Computed values

1. tetragonal CaBa3S4 [P4/mmm]: HSE06 calculated band-gap energy 3.07 eV
2. tetragonal Au6NiPd [I4/mmm]: EAM (force field) compression modulus 169 GPa